A random alloy of RuSi0.5Zr0.5 (space group Pm-3m) was studied in r2SCAN meta-GGA, where its mean separation between nearest-neighbor ruthenium and silicon atoms equals 2.64 angstrom and its mean separation between nearest-neighbor ruthenium and zirconium atoms equals 2.73 angstrom.